First-principles data

According to DFT (r2SCAN), a substitutional P impurity at the O site in rutile tin dioxide (space group P4$_{2}$/mnm, no. 136) (most stable geometry for each charge state) (remark: the same atoms are lower as another defect; a doubtful state; not checked against measurements) has a relaxation volume ΔV$_{rel}$ of the +3 charge state, Fermi energy at the valence band edge of 25.3 Å³, a defect relaxation volume in charge state +3 at E$_{F}$ = E$_{CBM}$ of 51.0 Å³, a dΔE_f/dε for (001) in-plane biaxial strain (positive in tension), q = +3, ε$_{F}$ = 0 at the VBM of -413 meV/%, a strain derivative of the defect formation energy for uniaxial stress along [100] (tensile strain positive), charge state +3, E$_{F}$ at the VBM, minimum over defect orientations of -100 meV/% and a strain coefficient of the formation energy (tension positive) for uniaxial loading along [100] with free lateral relaxation, most positive over orientations, charge +3, Fermi level at E$_{V}$ of -65 meV/%.
At the HSE06 on r2SCAN geometries level, a Ga atom (bonded to 4 O; 3.33 Å from the defect) at interstitial H (charge -1; as H on metal; nearest metals Ga at 1.5 Å, Ga at 1.9 Å, Ga at 2.9 Å, Ga at 3.2 Å and Ga at 3.3 Å) in Ga$_{2}$O$_{3}$ in the amorphous state (remark: such values missed their lab check; a learned potential made the glass; usually not the lowest form at this charge) shows a C_Q(⁷¹Ga) of 26.5 MHz.
According to ωB97M-V//ωB97X-D3(BJ), the gas-phase dissociation BCl3(PH3)⁺ (in loosely held pieces) → BCl2(PH3)⁺ + Cl (remark: not checked against measurements; DFT may falsely share the charge between the ion's pieces) has an energy of dissociation at 0 K of 1.17 eV.
According to RPBE//rev-vdW-DF2, ditantalum boride (space group I4/mcm, no. 140) (remark: not checked against measurements; has imaginary modes) has a formation energy from the elements of -0.5 eV/atom.
At the PBE0-D3(BJ) on a saddle from the learned potential OrbMol-v2 level, the gas-phase protolysis CoCp2 + HCl → CoCpCl + CpH (remark: not checked against measurements; DFT didn't confirm this saddle) shows a transition-state electronic energy relative to the separated reactants (quartet path) of 21.6 kJ/mol.
At the rev-vdW-DF2 level, MoH(EtCp)2 adsorbed on Mo(110) shows a maximum Mo–H bond distance in the adsorbate of 2.11 Å.
According to HSE06 ΔSCF, a Hf atom (bonded to 6 O at 1.98 to 2.22 Å; 2.3 Å from the defect's centre; 3.7 Å into the amorphous HfO2 from the interface) at an O vacancy (charge +2; 4.1 Å into the amorphous HfO2 from the interface) in a stack of all-amorphous HfO$_{2}$-on-Al$_{2}$O$_{3}$ stack (remark: atoms' shifts narrowly missed their lab check; one small model of the interface; the frozen core made Hf's shifts 21% too large in test molecules) has a Hf 4f core-level shift relative to the same atom in the defect-free structure of 0.60 eV.
According to LAK + Boltzmann transport with a constant mean free path, Ca$_{2}$Pd$_{2}$Ag (space group Immm, no. 71) (relaxed using the r2SCAN functional, a the shortest axis and c the longest) (remark: not checked against measurements) has an orbital magnetoresistance with the field perpendicular to the current (three-axis average, field × mean free path = 100 T nm) of 0.80 %, an orbital magnetoresistance with the field perpendicular to the current (three-axis average, field × mean free path = 1000 T nm) of 32 %, a longitudinal Lorentz-force magnetoresistance Δρ/ρ$_{0}$ (three-axis mean, B × mean free path = 100 T nm) of 0.26 % and a longitudinal Lorentz-force magnetoresistance Δρ/ρ$_{0}$ (three-axis mean, B × mean free path = 1000 T nm) of 9.0 %.
According to DFT (r2SCAN), an interstitial H atom in hexagonal lanthanum oxide (spin state with total moment 0 μB for defect charge +1 and 1 μB for defect charge 0) (remark: one charge is never the lowest (negative U); from an extrapolated curve; such values missed their lab check) has a relaxation energy in charge state 0, from the equilibrium geometry of charge state +1 of 0.68 eV and a Huang–Rhys factor on the q = 0 potential energy surface, starting from the q = +1 structure of 20.
According to r2SCAN+rVV10, a surface Ru atom (bonded to 9 Ru, and to Cl of the adsorbate; 1.2 Å below the adsorbate-free surface's top heavy atom; one of 2 alike) beside the adsorbed product of the step MoO2Cl2 → MoO2Cl* + Cl* on Ru(0001), with a quarter layer of O in hcp hollows (2×2) (coverage 0.99 per nm²) (remark: the product may have lower forms) has a Ru-Ru bond length (min) of 2.57 Å, a longest Ru–Ru bond of 2.71 Å and an interatomic distance of the Ru-Cl bond (substrate to adsorbate) of 2.47 Å.
At the RPBE//r2SCAN+rVV10 level, the etch reaction MgF2(s) + Hhfac(g) → MgF(hfac)(g) + HF(g) of bulk crystalline MgF$_{2}$ (space group P42/mnm) (remark: only r2SCAN+rVV10 has a lab check's verdict) shows a ΔE$_{rxn}$ per atom removed (overall reaction) of 2.31 eV.
According to RPBE-D3//r2SCAN+rVV10, N$_{2}$H$_{4}$ adsorption on NH$_{2}$- and H-covered Si(100)-2×1, one NH$_{2}$ and one H per dimer, all NH$_{2}$ on the same side of the row (molecular adsorption, coverage 0.85 nm⁻²) (remark: not checked against measurements) has an adsorption energy (negative if bound) of -0.44 eV.
According to ωB97M-V//ωB97X-D3(BJ), gas-phase InHBr fragmenting into InBr and atomic hydrogen (remark: not checked against measurements) has a ΔE$_{diss}$(0 K) of 0.84 eV.
At the hybrid DFT (HSE06) level, Re on Ta's site in B-Ta2O5 (space group C2/c) (remark: spin-orbit coupling matters here, and is left out; less sure for a partly filled d or f shell; a charge may not be stable; the host's gap is unsure) shows a trap level E$_{t}$ − E$_{v}$ (+/0) of 2.82 eV, a trap depth E$_{c}$ − E$_{t}$ (+/0) of 1.94 eV, a trap level E$_{t}$ − E$_{v}$ (0/-) of 3.05 eV, a trap depth E$_{c}$ − E$_{t}$ (0/-) of 1.71 eV, a trap level E$_{t}$ − E$_{v}$ (2-/3-) of 4.59 eV and a trap depth E$_{c}$ − E$_{t}$ (2-/3-) of 0.17 eV.
According to rev-vdW-DF2, HBr adsorbed on Al-terminated Al3Ti(110) has a ΔZPE_ads of 0.01 eV, a q$_{Bader}$(ads) of -0.14 e, a change in work function due to adsorption of one adsorbate per 1.4 nm² of 0.24 eV and a highest harmonic wavenumber of the adsorbate of 2017 cm^-1.
According to hybrid DFT (HSE06), an interstitial N atom in IGZO (space group P2/m, no. 10) (ordered-cation model, N↑ − N↓ equivalent to 1 μB at q = +2 and 2 μB at q = +1, q = +2 not in its lowest-energy configuration but a metastable one) (remark: one charge is never the lowest (negative U); such barriers missed their lab check, and real ones can be far lower) has a classical electron capture barrier at charge +2 from the configuration coordinate diagram of 0.04 eV.